CaPdGa2Al4 (P4/mmm) by r²SCAN → average net Bader charge per Ca atom 1.39 e, average net Bader charge per Pd atom -3.61 e, average net Bader charge per Ga atom -1.87 e, average net Bader charge per Al atom 1.49 e